DFT results

We ran DFT-r2SCAN on rhombohedral LaB2C (R-3m) and found that its product of resistivity and electron mean free path along the least favourable axis is 31.7 ×10⁻¹⁶ Ω m².

When trigonal CaGeF6 (P312) is calculated with DFT-r2SCAN, the hole effective mass along [001] is 39 mₑ.